Calculated properties

* K3Ta2AsS11 (#9): r²SCAN elastic stiffness C11 42.2 GPa, elastic stiffness C12 9.5 GPa, elastic stiffness C13 16.6 GPa, elastic stiffness C22 24.5 GPa, elastic stiffness C23 9.4 GPa, elastic stiffness C33 27.4 GPa